Simulation summary

GdIr3Pt2 (P6/mmm); MACE-MPA-0 (machine-learned potential); wavenumber of the lowest-lying optical phonon at the Brillouin zone centre (negative if imaginary) 31.04 cm-1
BaIrSiO6 (P312); PBEsol (remark: doubtful); wavenumber of the lowest-lying optical phonon at the Brillouin zone centre (negative if imaginary) 85.05 cm-1
Pt2P3N (P21), -4.5% uniaxial strain along [010], other dimensions held; r2SCAN; wavenumber of the lowest-lying optical phonon at the Brillouin zone centre (negative if imaginary) 120.6 cm-1
Ca2LiO2Br (R-3m); PBEsol; wavenumber of the lowest-lying optical phonon at the Brillouin zone centre (negative if imaginary) 70.67 cm-1; average high-frequency dielectric constant 3.444; n_∞ (orientational average) 1.856; Δn (n_e − n_o) -0.111
TaCr2 (Fd-3m), +2.25% biaxial strain in the (111) plane; PBEsol; wavenumber of the lowest-lying optical phonon at the Brillouin zone centre (negative if imaginary) 144.9 cm-1
ordered Sn0.4Si0.6 (Imm2), at 3 GPa; PBEsol; wavenumber of the lowest-lying optical phonon at the Brillouin zone centre (negative if imaginary) 31.32 cm-1
TaRh2 (Cmcm); PBEsol; wavenumber of the lowest-lying optical phonon at the Brillouin zone centre (negative if imaginary) 93.57 cm-1
YAu2In (Fm-3m), on the lattice of ZrAu2In; WC; wavenumber of the lowest-lying optical phonon at the Brillouin zone centre (negative if imaginary) 91.64 cm-1
Ta4Ru3Al (P4/mmm); PBEsol; wavenumber of the lowest-lying optical phonon at the Brillouin zone centre (negative if imaginary) 51.16 cm-1
titanium digermanide (TiGe2) (I4/mmm); LDA; wavenumber of the lowest-lying optical phonon at the Brillouin zone centre (negative if imaginary) 138.8 cm-1
Sr2CdH6 (Fm-3m); LDA; wavenumber of the lowest-lying optical phonon at the Brillouin zone centre (negative if imaginary) 28.36 cm-1; Δn (n_e − n_o) 0.000
Zr8Fe3Ge (P422); r2SCAN; wavenumber of the lowest-lying optical phonon at the Brillouin zone centre (negative if imaginary) 65.04 cm-1